{"formula": "AuCl3", "sg": "P21/c", "case": "+0.5% biaxial strain in the (001) plane", "xc": "DFT (LDA)", "theoretical electronic band gap [eV]": 1.11}
{"formula": "Fe₂Pd₂Ni₃", "sg": "C2/m, no. 12", "case": "+0.8% biaxial strain in the (001) plane", "xc": "DFT (PBEsol)", "magnetic moment [μ_B/atom]": 1.18}